Calculated properties

* monoclinic C6H7NO3 in P21/m: HSE06+D3(BJ) (remark: doubtful) m_h* (harmonic average over directions) 2.425 mₑ
* orthorhombic GeO3Ti in Amm2: MS2 m_h* (harmonic average over directions) 0.665 mₑ
* monoclinic Bi2O10Te3 in C2/c, under biaxial strain of -2.25% in the (001) plane, other dimensions fixed: r2SCAN m_h* (harmonic average over directions) 1.512 mₑ, total energy per atom referenced to zero strain 4.931 meV per atom, mean biaxial stress (tension positive) -1.945 GPa
* rhombohedral lanthanum gallate in R-3c, shear strain of +3.6% between the [0001] and [1-100] directions: PBEsol m_h* (harmonic average over directions) 1.280 mₑ, total energy per atom referenced to zero strain 3.409 meV per atom, shear stress 2.699 GPa
* trigonal BaMn2O8 in P-3m1: HLE17 (remark: doubtful) m_h* (harmonic average over directions) 4.004 mₑ
* Sc7AlN8 in Imm2, at 8 GPa: mBJ m_h* (harmonic average over directions) 0.416 mₑ
* C6H6O7 in P212121, at 2 GPa: rVV10 m_h* (harmonic average over directions) 8.819 mₑ
* Y5Ga3N8 in C222, on the lattice of Sc5Ga3N8: LDA (remark: doubtful) m_h* (harmonic average over directions) 0.412 mₑ
* M-yttrium niobate: r2SCAN m_h* (harmonic average over directions) 1.817 mₑ
* monoclinic C2F2O4Xe in C2/m, under biaxial strain of -1.5% in the (100) plane: HSE12 (remark: doubtful) m_h* (harmonic average over directions) 4.102 mₑ
* monoclinic C2H6Hg in P21/c, under 2 GPa pressure: PBEsol+D3(BJ) m_h* (harmonic average over directions) 1.377 mₑ
* tetragonal Be2CuScTe4 in I-42m, in the unit cell of Be2CuGaTe4: MS2 m_h* (harmonic average over directions) 0.740 mₑ
* tetragonal CdCu2Se4Si in I-42m: WC m_h* (harmonic average over directions) 0.146 mₑ
* tetragonal MgSb2Sn in I-42d: PBEsol m_h* (harmonic average over directions) 0.089 mₑ
* tetragonal AlCl4Cs2F4Sc in I4/mmm: SG4 (remark: doubtful) m_h* (harmonic average over directions) 1.455 mₑ
* hexagonal ordered Cs2KSb0.5P0.5 in P-6m2: SCAN (remark: doubtful) m_h* (harmonic average over directions) 1.501 mₑ